We ran DFT-r2SCAN on P substitution for Cu at the (112)[1-10] symmetric tilt GB in CuAl2 (θ phase) (segregation site: most open Cu, boundary area per solute atom = 0.83 nm²) (remark: not checked against measurements) and found that its solute binding energy relative to a substitutional site in bulk CuAl2, negative if bound is -0.09 eV.